PBE+D3(BJ) gives trigonal Ta₂NbMoSe₈ (P3m1, trigonal) (remark: doubtful) a near-Fermi-level density of states (DOS, window half-width ≈ 0.4 eV) of 0.518 states/eV per atom. rVV10 gives orthorhombic InNaS (Pma2, orthorhombic) a near-Fermi-level density of states (DOS, window half-width ≈ 0.4 eV) of 0.144 states/eV per atom. PBE gives Mo2RuCuAl8 (Pmm2) a near-Fermi-level density of states (DOS, window half-width ≈ 0.4 eV) of 0.470 states/eV per atom. optB88-vdW predicts that monoclinic MoReTe₄ (C2/m, monoclinic) (uniaxially strained by -2.4% along [010]) has a near-Fermi-level density of states (DOS, window half-width ≈ 0.4 eV) of 0.369 states/eV per atom. LDA gives orthorhombic ZrTiN₂ (Cmmm, orthorhombic) (biaxial ε∥ = +0.5%, (010) plane) a near-Fermi-level density of states (DOS, window half-width ≈ 0.4 eV) of 0.394 states/eV per atom. PBE gives NbTi2VO8 (Cmm2) a near-Fermi-level density of states (DOS, window half-width ≈ 0.4 eV) of 0.385 states/eV per atom, a spin polarization P close to the Fermi level of 78.87 % and a maximum atom-resolved spin moment of 1.523 μ_B. PBEsol gives trigonal SnSi₁₁ (P3m1, trigonal) ((0001) in-plane biaxial strain of -2.25%, no out-of-plane cell relaxation) a near-Fermi-level density of states (DOS, window half-width ≈ 0.4 eV) of 0.092 states/eV per atom, a strain energy per atom of 15.26 meV atom⁻¹ and an average in-plane stress (tensile positive) of -5.324 GPa. TPSS predicts that TaMoB4 (P-6m2) has a near-Fermi-level density of states (DOS, window half-width ≈ 0.4 eV) of 0.248 states/eV per atom. LDA predicts that RuCo5 (P-3m1) has a near-Fermi-level density of states (DOS, window half-width ≈ 0.4 eV) of 1.143 states/eV per atom, a spin polarization P close to the Fermi level of -31.14 % and a maximum atom-resolved spin moment of 1.582 μ_B. r2SCAN predicts that orthorhombic ReMoO₆ (Imma, orthorhombic) (under 4.5 GPa) has a near-Fermi-level density of states (DOS, window half-width ≈ 0.4 eV) of 0.179 states/eV per atom. PW91 predicts that trigonal Au₃Cu₅In₈ (P-3m1, trigonal) has a near-Fermi-level density of states (DOS, window half-width ≈ 0.4 eV) of 0.405 states/eV per atom. PBE gives Ti3VO8 (C222) (-3% uniaxial strain along [100], other dimensions held) (remark: doubtful) a near-Fermi-level density of states (DOS, window half-width ≈ 0.4 eV) of 0.271 states/eV per atom and a spin polarization P close to the Fermi level of 89.47 %. LDA (VWN) gives hexagonal YNi₄B (P6/mmm, hexagonal) (biaxial ε∥ = +3.6%, (10-10) plane) a near-Fermi-level density of states (DOS, window half-width ≈ 0.4 eV) of 0.621 states/eV per atom. r2SCAN predicts that hexagonal La₇Ni₃ (P6₃mc, hexagonal) (biaxial ε∥ = -1%, (10-10) plane) has a near-Fermi-level density of states (DOS, window half-width ≈ 0.4 eV) of 1.017 states/eV per atom. r2SCAN predicts that trigonal Hf₃ZrNb₂N₆ (P-3m1, trigonal) has a near-Fermi-level density of states (DOS, window half-width ≈ 0.4 eV) of 0.325 states/eV per atom. LDA gives tetragonal Ru₄Pt₂NiAl₇ (P4mm, tetragonal) a near-Fermi-level density of states (DOS, window half-width ≈ 0.4 eV) of 0.447 states/eV per atom. PBEsol predicts that ZnNi2O4 (Fd-3m) (+2% biaxial strain in the (111) plane, other dimensions held) has a near-Fermi-level density of states (DOS, window half-width ≈ 0.4 eV) of 0.537 states/eV per atom, a spin polarization P close to the Fermi level of 80.29 %, a maximum atom-resolved spin moment of 0.805 μ_B, a strain energy per atom of 9.945 meV atom⁻¹ and an average in-plane stress (tensile positive) of 8.213 GPa. PBE predicts that tetragonal W₂Al (P4₂/mnm, tetragonal) has a near-Fermi-level density of states (DOS, window half-width ≈ 0.4 eV) of 0.529 states/eV per atom. PBEsol predicts that Au2ZnSnSe4 (Aem2) has a near-Fermi-level density of states (DOS, window half-width ≈ 0.4 eV) of 0.290 states/eV per atom and an E − E(I-4 ordering) of 42.40 meV atom⁻¹. r2SCAN predicts that B2 PtHf has a near-Fermi-level density of states (DOS, window half-width ≈ 0.4 eV) of 0.773 states/eV per atom. PBE gives orthorhombic HfZrCN (Pmn2₁, orthorhombic) a near-Fermi-level density of states (DOS, window half-width ≈ 0.4 eV) of 0.331 states/eV per atom and an E − E(Pmm2 ordering) of 14.70 meV atom⁻¹. PBE predicts that cubic PdRh₂O₄ (Fd-3m, cubic) (in the CuRh₂O₄ lattice) (remark: doubtful) has a near-Fermi-level density of states (DOS, window half-width ≈ 0.4 eV) of 0.819 states/eV per atom. TPSS gives orthorhombic ZrTaSi₂ (Pmc2₁, orthorhombic) a near-Fermi-level density of states (DOS, window half-width ≈ 0.4 eV) of 0.434 states/eV per atom. PBEsol gives monoclinic Ta₄Se₇S (Cm, monoclinic) a near-Fermi-level density of states (DOS, window half-width ≈ 0.4 eV) of 0.625 states/eV per atom. PBE gives TaNbC2 (Cm) a near-Fermi-level density of states (DOS, window half-width ≈ 0.4 eV) of 0.337 states/eV per atom. PBE gives monoclinic In₄Ga₂N₃As₃ (Cm, monoclinic) a near-Fermi-level density of states (DOS, window half-width ≈ 0.4 eV) of 0.136 states/eV per atom. PBE predicts that tetragonal ZrTaCu₂ (P4mm, tetragonal) (under 2 GPa) has a near-Fermi-level density of states (DOS, window half-width ≈ 0.4 eV) of 0.870 states/eV per atom. PW91 gives Fe3GaB (Pm-3m) (no spin) (remark: doubtful) a near-Fermi-level density of states (DOS, window half-width ≈ 0.4 eV) of 1.590 states/eV per atom. revTPSS gives Mo6CaS8 (R-3) (-1.6% uniaxial strain along [0001]) (remark: doubtful) a near-Fermi-level density of states (DOS, window half-width ≈ 0.4 eV) of 0.452 states/eV per atom. MS2 predicts that cubic Mn₃Ga (Fm-3m, cubic) (without spin polarization) has a near-Fermi-level density of states (DOS, window half-width ≈ 0.4 eV) of 1.296 states/eV per atom. LDA predicts that tetragonal Ni₁₂LiAl₃ (P4/mmm, tetragonal) has a near-Fermi-level density of states (DOS, window half-width ≈ 0.4 eV) of 1.046 states/eV per atom, a spin polarization P close to the Fermi level of -22.29 % and a maximum atom-resolved spin moment of 0.418 μ_B. SCAN gives orthorhombic Hf₂WTiO₈ (Cmm2, orthorhombic) a near-Fermi-level density of states (DOS, window half-width ≈ 0.4 eV) of 0.227 states/eV per atom, a spin polarization P close to the Fermi level of 87.60 % and a maximum atom-resolved spin moment of 1.176 μ_B.